Computed values

At the r2SCAN+rVV10 with HSE06 band edges level, cubic lead telluride (110) grown on cubic lanthanum aluminate (110) (remark: this method missed its lab check) shows a conduction band offset of PbTe with respect to LaAlO3 of -1.88 eV.

At the r2SCAN+rVV10 with HSE06 band edges level, R3m Sb2TeSe2(0001) on P63mc CdSe(10-10) (remark: this method missed its lab check) shows a conduction band offset of Sb2TeSe2 with respect to CdSe of -0.35 eV.

At the r2SCAN+rVV10 with HSE06 band edges level, tetragonal bismuth oxytelluride (103) grown on trigonal BaMg2P2(0001) shows a conduction band offset of Bi2O2Te with respect to BaMg2P2 of -1.45 eV.

At the r2SCAN+rVV10 with HSE06 band edges level, Pm-3m CsPbF3(110) on R-3c GaBO3(10-14) (remark: this method missed its lab check) shows a conduction band offset of CsPbF3 with respect to GaBO3 of -1.07 eV.

At the r2SCAN+rVV10 with HSE06 band edges level, rhombohedral Bi2Te2Se(0001) grown on orthorhombic molybdenum trioxide (100) (remark: this method missed its lab check) shows a conduction band offset of Bi2Te2Se with respect to MoO3 of 0.02 eV.

At the r2SCAN+rVV10 with HSE06 band edges level, bixbyite lutetium oxide (110) grown on cubic bismuth orthosilicate (110) (remark: this method missed its lab check) shows a conduction band offset of Lu2O3 with respect to Bi4Si3O12 of 1.25 eV.

According to r2SCAN+rVV10 with HSE06 band edges, cubic lead sulfide (110) grown on orthorhombic yttrium orthoaluminate (100) (remark: this method missed its lab check) has a conduction band offset of PbS with respect to YAlO3 of -3.81 eV.

At the r2SCAN+rVV10 with HSE06 band edges level, pyrite-type platinum diarsenide (100) grown on h-YInO3(10-10) (remark: this method missed its lab check) shows a conduction band offset of PtAs2 with respect to YInO3 of -0.45 eV.

According to r2SCAN+rVV10 with HSE06 band edges, cubic lead sulfide (100) grown on orthorhombic La4O4Se3(100) (remark: this method missed its lab check) has a conduction band offset of PbS with respect to La4O4Se3 of -0.76 eV.

According to r2SCAN+rVV10 with HSE06 band edges, rhombohedral double perovskite Ba2BiSbO6(11-20) grown on pyrite-type platinum diarsenide (110) (remark: this method missed its lab check) has a conduction band offset of Ba2BiSbO6 with respect to PtAs2 of 0.97 eV.

According to r2SCAN+rVV10 with HSE06 band edges, P4/nmm BiOF(001) on Fm-3m Cs2TeCl6(100) (remark: this method missed its lab check) has a conduction band offset of BiOF with respect to Cs2TeCl6 of -0.70 eV.

At the r2SCAN+rVV10 with HSE06 band edges level, cubic potassium chloride (100) grown on rhombohedral GST124(0001) (remark: this method missed its lab check) shows a conduction band offset of KCl with respect to GeSb2Te4 of 3.67 eV.

According to r2SCAN+rVV10 with HSE06 band edges, Fm-3m PbS(100) on Pmn21 Cu2CdSiSe4(010) (remark: this method missed its lab check) has a conduction band offset of PbS with respect to Cu2CdSiSe4 of 0.04 eV.

According to r2SCAN+rVV10 with HSE06 band edges, orthorhombic palladium diselenide (001) grown on monoclinic V2Se9(110) has a conduction band offset of PdSe2 with respect to V2Se9 of -0.56 eV.

At the r2SCAN+rVV10 with HSE06 band edges level, tetragonal copper gallium diselenide (110) grown on cubic SiGe(110) (remark: not checked against measurements) shows a conduction band offset of CuGaSe2 with respect to SiGe of -0.32 eV.

At the r2SCAN+rVV10 with HSE06 band edges level, monoclinic lanthanum oxyorthosilicate (010) grown on cubic lead telluride (100) (remark: this method missed its lab check) shows a conduction band offset of La2SiO5 with respect to PbTe of 3.51 eV.